Cu₉Mn₃P₇Tb₂ [P6̄] by DFT-r2SCAN => band centre from the Fermi level (filled shells, P 3p) -4.73 eV
Cu₆Hf₂Mg [P6/mmm] by DFT-r2SCAN => states at the Fermi level per eV per atom of its element (Hf 5d) 1.17, states at the Fermi level per eV per atom of its element (Cu 3d) 0.10
Ag₃Br₈Co₂ [C2/m] by r2SCAN+U+rVV10 => volume 26.6 Å³ per atom
Y2MnNi3Ge4 [P-4m2] by DFT-r2SCAN => magnetic moment 0.00 μB per atom